DFT results

At the PBEsol on r2SCAN+rVV10 geometries level, perovskite BaZrO3 with 1 Ca for Ba in 8 formula units (stress-free, space group Pm, pseudocubic axes a ≤ b ≤ c) (remark: not checked against measurements) shows an average a-axis dynamical effective charge of barium of 2.70 e, an avg. Ba Born effective charge (BEC, bb component) of 2.70 e, an average dynamical effective charge of barium in the c direction of 2.77 e, an average a-axis dynamical effective charge of calcium of 2.57 e, an avg. Ca Born effective charge (BEC, bb component) of 2.42 e and an average dynamical effective charge of calcium in the c direction of 2.67 e.

At the a collision-limit estimate on ωB97M(2)//PBE0-D3(BJ) level, the gas-phase reaction ZnMe(NSi2H6) → ZnMe + NSi2H6 (NSi2H6: disilylamido) (remark: not checked against measurements) shows an upper bound on log10(k∞/s⁻¹) at 200 °C of -26.6, an upper bound on log10(k∞/s⁻¹) at 300 °C of -18.7 and an upper bound on log10(k∞/s⁻¹) at 400 °C of -13.2.

According to rev-vdW-DF2, the reaction CH3C(CH)OH* → CH2C(CH)OH* + H* on Ru(10-15) has a length of the breaking C-H bond in the transition state of 1.44 Å, a transition-state imaginary-mode wavenumber with immobile slab atoms, sign dropped of 789 cm^-1, a net adsorbate charge at the transition state from Bader analysis of -0.66 e and a ZPVE correction to the forward barrier height of -0.22 eV.

According to transition-state theory on rev-vdW-DF2//r2SCAN+rVV10, the reaction O-[C3H9Si]* + Mo(NMe2)4 → O-Mo(NMe2)3* + [C3H9Si]NMe2 (Mo(NMe2)4 = tetrakis(dimethylamido)molybdenum) at a full inhibitor layer of (dimethylamino)trimethylsilane (bound by SiMe3(NMe2) + H* → SiC3H9* + C2H7N; 2.8 per nm²) on amorphous SiO2 with 4.1 OH per nm² (1.45 nm² cell, gas at 10 Pa) (remark: not checked against measurements; its electronic state is in doubt; one patch of a glass that a learned potential made; the slab has a lower form; with estimated vibrations) has a log10(r_net / s⁻¹) per site at 150 °C, competing reactions neglected of -35.8, a log10(r_net / s⁻¹) per site at 250 °C, competing reactions neglected of -29.9 and a log10(r_net / s⁻¹) per site at 350 °C, competing reactions neglected of -25.9.

At the r2SCAN + SOC + Boltzmann transport with a constant mean free path level, LuNi₂ Laves phase (r2SCAN lattice parameters and atomic positions) (remark: the same calculation in r2SCAN missed its lab check) shows a Hall carrier concentration nH at 295 K (from the magnitude of the mean RH) of 6.44 ×10²² cm⁻³ and a Hall mobility per nm of mean free path at 295 K of 0.620 cm² V⁻¹ s⁻¹.

At the transition-state theory on optB88-vdW//r2SCAN+rVV10 level, the reaction IiPr → C9H15N2* + H* (by C-H scission; IiPr = 1,3-diisopropylimidazol-2-ylidene) on bare Mo(110) surface (in-plane cell area 1.12 nm², pressure of the gas 10 Pa) (remark: r2SCAN+rVV10 missed its lab check on sticking probabilities) shows an Arrhenius activation energy referenced to the adsorbed state at 250 °C of 0.66 eV, a log10[k(250 °C)/s⁻¹] for the adsorbed precursor state reacting of 6.0, a log10 of the back-reaction rate constant in s⁻¹ at 250 °C of 2.6 and a log10 of the reaction probability per surface collision at 250 °C of 0.0.

According to PBE0-D3(BJ)//ωB97X-D3(BJ), the gas-phase dissociation SiCl3(NCO) → SiCl3 + NCO (remark: not checked against measurements) has a BDE at 0 K of 4.94 eV.

According to HISS, O_i defect in amorphous In-Ga-Zn oxide, cation ratio In:Ga:Zn = 4:1:1 (site relaxing to a peroxide at q = 0, first O: d(O–Zn) = 2.01 Å, d(O–In) = 2.21, 2.65 Å, second O: d(O–In) = 2.20, 2.26 Å, EF = E_CBM, μ_O = ½E(O₂)) (remark: a learned potential made the glass; not checked against measurements, and a related check on crystals missed; a single hole may be bound too weakly; one site in one model; includes a lasting rearrangement of the glass) has a formation energy at charge -1 of -0.16 eV.

According to harmonic transition-state theory on rev-vdW-DF2, CCCCC* → CCC* + C2* on Si-terminated C54-TiSi₂(111) (remark: this method missed its lab check on barriers; the surface itself rearranges; a much lower path may exist) has a 200 °C forward rate constant, log10(k/s⁻¹) of -0.3, a 300 °C forward rate constant, log10(k/s⁻¹) of 2.2, a 400 °C forward rate constant, log10(k/s⁻¹) of 4.0 and a log10 of the backward rate constant in site⁻¹ s⁻¹ at 300 °C and unit coverages of 4.7.

According to HSE06 on r2SCAN geometries, a Ga atom (bonded to 4 O; 2.42 Å from the defect) at an O vacancy (charge +2; the missing O was bonded to 1 In, 1 Ga and 1 Zn; nearest metals Zn at 2.1 Å, Ga at 2.4 Å, In at 2.5 Å, In at 3.0 Å and Zn at 3.0 Å) in amorphous 4:2:3 indium-gallium-zinc oxide (remark: such values missed their lab check; a learned potential made the glass) has a C_Q(⁷¹Ga) of 32.2 MHz.

According to harmonic transition-state theory on rev-vdW-DF2, the reaction CNH* → NH* + C* on Al/Sc-terminated Al3Sc(111) (remark: this method missed its lab check on barriers) has a 200 °C forward rate constant, log10(k/s⁻¹) of 10.1, a 300 °C forward rate constant, log10(k/s⁻¹) of 10.6 and a 400 °C forward rate constant, log10(k/s⁻¹) of 11.0.

According to DFT-PBEsol, randomly distributed C interstitials in cobalt disilicide (CoSi₂) in Fm3̄m (c = 12.1/100 per lattice site, initialized at the position found in a DFT site search) (remark: the interstitials may not be on their most stable site; the lattice partly rebuilt itself on relaxing; some light atoms bonded to each other; not fully relaxed) has a typical nearest-neighbor distance d(C–C) of 3.02 Å, a typical nearest-neighbor distance from C to Co of 1.92 Å, a typical nearest-neighbor distance from C to Si of 1.82 Å, a typical nearest-neighbor distance d(Co–Co) of 3.67 Å, a typical nearest-neighbor distance from Co to Si of 2.23 Å and a typical nearest-neighbor distance d(Si–Si) of 2.54 Å.

At the hybrid DFT (HSE06) level, the O self-interstitial neighboring a W-for-In substitution in IGZO (InGaZnO₄) in P2/m (cation-ordered cell, minimum-energy defect configuration for every charge state) (remark: not checked against measurements) shows an ε(+3/+1) − E_VBM at ΔV/V = -1.5% (hydrostatic) of 1.426 eV, an ε(+3/+1) − E_VBM at ΔV/V = +1.5% (hydrostatic) of 1.531 eV, a CTL (+3/+1) referenced to the valence band edge, -2% in-plane biaxial strain on (001) of 1.678 eV, a CTL (+3/+1) referenced to the valence band edge, +2% in-plane biaxial strain on (001) of 1.333 eV, a CTL (+3/+1) referenced to the valence band edge at -1% strain, uniaxial loading along [100] of 1.510 eV and a CTL (+3/+1) referenced to the valence band edge at +1% strain, uniaxial loading along [100] of 1.451 eV.

According to rev-vdW-DF2//r2SCAN+rVV10, the reaction O-H* + O-ZnEt* → (O)2Zn* + C2H6 (later ligand exchange; following O-H* + ZnEt2 → O-ZnEt* + C2H6; the grafted Zn is bonded to one O and one OH of the surface) on hydroxylated wurtzite ZnO(0001) surface with a bridging OH density of 5.6 nm⁻² (1.08 nm² supercell) (remark: r2SCAN+rVV10 missed its lab check on barriers; may be largely strain; the polar slab has an unscreened field) has an activation energy of 1.37 eV and a reverse reaction barrier relative to the adsorbed product state of 0.70 eV.

According to HSE06 on r2SCAN+rVV10 geometries, strontium-doped ZrO₂ in the polar Pca2_1 phase, Sr on 3.12% of cation sites with compensating V_O on 1.56% of O sites (Zr₃₁SrO₆₃ SQS (one configuration), (111) film strained biaxially by +3%, collective polarization reversal, o-t-o path) (remark: not checked against measurements; the tetragonal structure is distorted; the reversed state isn't stable) has a barrier toward the tetragonal phase of 9.4 meV per formula unit.

According to rev-vdW-DF2, an ordered monolayer of the sulfonic acid C4H10O3S (R-SO3H → RSO3* + ½ H2, R = butyl) on pristine W(110) (4.04 × 10¹⁴ molecules/cm², 2 per cell) has a N_gauche in the tails of 0 per cell, an average number of bonds between adsorbate and surface, Nb of 3 per molecule and an average O–W bond length (molecule–surface) of 2.25 Å.

At the hybrid DFT (HSE06) level, O at an interstitial site neighboring H at an interstitial site in beta-silicon nitride (net magnetization 0 μB (q = +1), 1 μB (q = 0)) (remark: one charge is never the lowest (negative U); such energies were too low in their lab check) shows a vertical photoluminescence energy for electron capture at charge +1 of 0.54 eV and a vertical absorption energy for exciting a valence band electron to the defect at charge +1 of 5.22 eV.

At the hybrid DFT (HSE06) level, a Sn-for-Al substitution in aluminum antimonide (AlSb) (defect charge of +1) shows a distance between Sn and its 4 nearest Sb neighbours of 2.80 Å and a longitudinal force constant ΦL(Sn–Sb) for the 4 Sb atoms nearest to Sn of 5.9 eV/Å².

At the harmonic transition-state theory on RPBE//rev-vdW-DF2 level, the surface reaction Al(CH₃CH(CH₂)CH₃)Cl₂(ads) → Al(CH₃CH(CH₂)CH₃)Cl(ads) + Cl(ads) on IrAl(110) with Al/Ir termination (remark: the saddle has no imaginary mode on a rigid slab) shows a 200 °C forward rate constant, log10(k/s⁻¹) of 10.1, a 300 °C forward rate constant, log10(k/s⁻¹) of 10.6, a 400 °C forward rate constant, log10(k/s⁻¹) of 10.9, a log10 of the backward rate constant in site⁻¹ s⁻¹ at 300 °C and unit coverages of 10.1 and a log10 of the reactive sticking coefficient at 300 °C of -1.3.

At the rev-vdW-DF2 level, Si-covered Cu(111) surface (atomic Si adlayer) (supercell area of 0.9 nm²) (remark: lies above a mixture of thinner and denser layers in rev-vdW-DF2) shows an average formation energy per adsorbate at a coverage of 4.4 nm⁻², relative to gas-phase SiH₄ and H₂ of -0.16 eV, an average formation energy per adsorbate at a coverage of 6.7 nm⁻², relative to gas-phase SiH₄ and H₂ of -0.19 eV, an average formation energy per adsorbate at a coverage of 8.9 nm⁻², relative to gas-phase SiH₄ and H₂ of -0.27 eV and an average formation energy per adsorbate at a coverage of 11.1 nm⁻², relative to gas-phase SiH₄ and H₂ of -0.34 eV.

At the DD-PBE0 level, chlorine incorporated in place of oxygen in an amorphous In-Ga-O network (In-to-Ga ratio of 1 to 2) (O site, originally CN = 3 with r(O–Ga) = 1.94, 1.97 Å and r(O–In) = 2.19 Å, EC − EF = 0, w.r.t. ½Cl₂ and ½O₂) (remark: a learned potential made the glass; not checked against measurements; one site in one model) shows a formation energy at charge +1 of 1.73 eV.

At the harmonic transition-state theory on RPBE//rev-vdW-DF2 level, the elementary step CH₃C(C)(CH₃)NH₂* + * → CH₃C(C)CH₃* + NH₂* on Ni(111) shows a 200 °C forward rate constant, log10(k/s⁻¹) of 2.0, a 300 °C forward rate constant, log10(k/s⁻¹) of 4.0, a 400 °C forward rate constant, log10(k/s⁻¹) of 5.4 and a log10 of the backward rate constant in site⁻¹ s⁻¹ at 300 °C and unit coverages of 0.7.

At the r2SCAN+rVV10 level, TiO₂ (rutile phase, 8-f.u. supercell, 1 Ti replaced with Zr) (C2 film in (001) orientation, strained +2% along both in-plane directions) (remark: not checked against measurements) shows an ECoN(Zr) of 6, a maximum atomic displacement of Zr relative to its ideal position of 0.04 Å and a maximum atomic displacement of O relative to its ideal position of 0.13 Å.

According to a mean-field microkinetic model on rev-vdW-DF2 (worse than guessing on published processes), thermal atomic layer deposition of CoAl from Co₂(CO)₈ followed by Al(CH₃)₃ on the mixed Al/Co-terminated CoAl(110) surface (doses: 10 Pa for 2 s then 100 Pa for 10 s, with 5 s purges) (remark: this model missed its lab check; growth from the precursor alone may be false; the model has no sink for the precursor's carbon, so any that stays limits growth; no growth of CoAl, with solid C favoured; that may be false, as this functional puts deposition too far uphill; not yet steady) has a net Al growth per cycle at 400 °C of 0.023 atoms/nm² and a net Co growth per cycle at 400 °C of 0.00 atoms/nm².

According to harmonic transition-state theory on r2SCAN+rVV10//rev-vdW-DF2, the dissociation of adsorbed CH₂NH into adsorbed CH₂N and H on Co(0001) (remark: the same calculation in rev-vdW-DF2 missed its lab check on barriers) has a 200 °C forward rate constant, log10(k/s⁻¹) of 5.0, a 300 °C forward rate constant, log10(k/s⁻¹) of 6.5, a 400 °C forward rate constant, log10(k/s⁻¹) of 7.5, a log10 of the backward rate constant in site⁻¹ s⁻¹ at 300 °C and unit coverages of 2.2 and a log10 of the reactive sticking coefficient at 300 °C of 0.0.

At the a mean-field microkinetic model on rev-vdW-DF2 (worse than guessing on published processes) level, thermal ALD of Ir on Ir(111) from IrCl3, then SiH4 (doses: 10 Pa for 2 s then 100 Pa for 10 s, with 5 s purges) (remark: this model missed its lab check; some by-products' volatility is assumed; by-products leave only because the model's crowding weakens their binding; self-limited growth, with solid Ir3Si5 favoured; growth may be false, as a reactant would probably just condense) shows a net Ir growth per cycle at 100 °C of 0.46 atoms/nm².

At the transition-state theory on RPBE//r2SCAN+rVV10 level, the etch step (*Ge)(*GeH)(*Si)SiH + H2O(g) → (*Ge)(*GeH)SiH(OH) + *SiH (H2O breaking the Si-Si back bond) on (2×1) Si₀.₅Ge₀.₅(100) with one hydrogen atom chemisorbed on each atom of the surface dimers (1.22 nm² surface cell, reaction at Si breaking its 2.36 Å bond, initial-state bond distances 1.49 Å (H), 2.36 Å (Si), 2.40 Å (Ge) and 2.45 Å (Ge)) (remark: r2SCAN+rVV10 missed its lab check on barriers; one random arrangement of the alloy) shows a log₁₀ of the barrier-crossing rate (s⁻¹ per free site) from the gas phase at 25 °C and 1 Torr of -25.5, a log₁₀ of the barrier-crossing rate (s⁻¹ per free site) from the gas phase at 250 °C and 1 Torr of -13.6 and a log₁₀ of the barrier-crossing rate (s⁻¹ per free site) from the gas phase at 600 °C and 1 Torr of -7.1.

According to RPBE//rev-vdW-DF2, HI adsorbed on the Si-terminated (112) surface of tetragonal MoSi₂ precovered with Si at 7.3 nm⁻² (supercell area of 1.24 nm²) (remark: the same calculation in rev-vdW-DF2 missed its lab check on clean surfaces; an adsorbed state may be short-lived; the search may have missed a lower arrangement of the layer) has an adsorption energy E_ads (negative = bound) of 0.08 eV.

At the HSE06+rVV10 on r2SCAN+rVV10 geometries level, one Al atom on free-standing monolayer 1H-MoSe2 with two neighbouring empty Se columns (where it lands, in a periodic sheet of 77 atoms) shows a top filled electronic level, measured from the vacuum level on the side where the atom sits of -5.50 eV and an ε_LUMO relative to E_vac on the atom's side of -4.54 eV.

At the r2SCAN ΔSCF on r2SCAN+rVV10 geometries level, a Hf atom (in C6H16HfN2; bonded to 2 N, and to 2 O of the surface) of the adsorbed product of the step O-H* + O-Hf(NEtMe)3* → (O)2Hf(NEtMe)2* + HNEtMe (earlier: Hf(NEtMe)4 binds at O-H and loses NEtMe as HNEtMe) on Si(100)-(2×1), with one OH and one H on each dimer, and every OH on the same side of the row (coverage 0.85 per nm²) (remark: not checked against measurements; the product may have lower forms; less sure, as electrons probably drifted into a level that the hole pulls down; less sure for a transition metal in a compound) shows a Hf 4f7/2 XPS chemical shift vs. Hf bonded to 4 N in TEMAHf vapor of 0.12 eV and a final-state (screening) part of the Hf 4f7/2 shift (relative to Hf bonded to 4 N in gaseous Hf(NEtMe)4) of -0.96 eV.

At the PBEsol (partly with r2SCAN force constants) + T-matrix and Boltzmann transport level, a K-for-Al substitution in corundum (alumina) (charge state -2, off-center K, free-carrier scattering neglected, defect concentration 1×10²⁰ cm⁻³, directionally averaged) (remark: the same calculation in r2SCAN missed its lab check on dopants that give free carriers; the defect's scattering is probably a little low) shows a phonon thermal conductivity kph at 300 K for a Casimir length of 20 nm of 10.1 W/m·K, a phonon thermal conductivity kph at 300 K for a Casimir length of 100 nm of 15.7 W/m·K and a phonon thermal conductivity kph at 300 K for a Casimir length of 1000 nm of 22.9 W/m·K.

According to hybrid DFT (HSE06), monoclinic (P21/c) HfO2 with Sc on 18.8% of the cation sites and compensating vacancies on 4.69% of the O sites (stress-free, one quasi-random Hf26Sc6O61 cell) (remark: not checked against measurements) has a short lattice constant of the pseudocubic cell of 5.145 Å, a bpc (apc ≤ bpc ≤ cpc) of 5.156 Å and a max(apc, bpc, cpc) of 5.281 Å.